At the r²SCAN level, gray tin (tin) shows a states at the Fermi level of 0.015 per eV per atom.

At the r²SCAN level, Sr2MgPd3Ga4 (P-4m2) shows a states at the Fermi level of 0.57 per eV per atom.

At the r²SCAN level, CaMgGa (Pnma) shows a states at the Fermi level of 0.64 per eV per atom.

At the r²SCAN level, CuZn4 (I4/m) shows a states at the Fermi level of 0.26 per eV per atom.

According to r²SCAN, WMo3Fe8 (R3m) has a states at the Fermi level of 0.99 per eV per atom.

At the r2SCAN+U level, GaCrGeO₆ (P4₂nm) shows a states at the Fermi level of 0.051 per eV per atom.

According to r²SCAN, CaPdGa (Pnma) has a states at the Fermi level of 0.57 per eV per atom.

According to r²SCAN, Ba₂Pd₅Si₄ (Fmmm) has a states at the Fermi level of 0.42 per eV per atom.

At the r²SCAN level, BaLaSn₃ (Cmcm) shows a states at the Fermi level of 0.46 per eV per atom.

At the r2SCAN+U level, Sr₃Fe₂OsO₉ (P3̄m1) shows a states at the Fermi level of 0.30 per eV per atom.

At the r²SCAN level, La₂MgFe₂ (Cmmm) shows a states at the Fermi level of 0.63 per eV per atom.

At the r2SCAN+rVV10 level, CuGaCr4Te8 (F-43m) shows a states at the Fermi level of 0.082 per eV per atom.